Simulation summary

Compound  Symmetry  Method  Onset energy of strong light absorption (abs. coeff. 10/μm) [eV]  Reflectance R at λ = 589 nm [%]  Index of refraction at 589 nm  Absorption index k at 589 nm  Index of refraction at 193 nm  Absorption index k at 193 nm
rhombohedral Mn$_3$MoO$_6$  R-3, no. 148  TASK  0.835  17.09  1.685  0.959  1.762  0.727
K2AuLiTe2  C2/m  DFT (PBEsol)  2.379  23.70  2.896  0.073  1.090  1.300